rev-vdW-DF2 run on tetragonal VNbO5 [P4/nmm] finished: atomic volume = 13.4 Å³/atom